DFT results

Hf3Fe8Ga (R3m)
functional: r²SCAN
magnetisation μ$_{0M}$: 1.06 T
spin polarization at E$_F$: -13 %